DFT results

When a free-standing (111) film of 6 cation layers cut from polar orthorhombic (Pca21) ZrO2 (polar axis c, with 1 × (OH⁻ added on the positive face and H⁺ added on the negative face), doped with 1 Al for Zr and 1 interstitial H per 46 Å² cell, dopants in the outermost cation layer at the polarization's negative face) is calculated with LDA on r2SCAN+rVV10 geometries (remark: not checked against measurements; includes a lasting rearrangement of the host), the Al doping energy ΔE with uptake of corundum Al2O3 and H2O and release of m-ZrO2 is -0.543 eV per Al.